Calculated properties

| Formula | Symmetry | System | Functional | Vacuum work function [eV] |
|---|---|---|---|---|
| InSn | C2/m | (100) surface plane, film thickness 10.8 Å | DFT-PBE | 3.83 |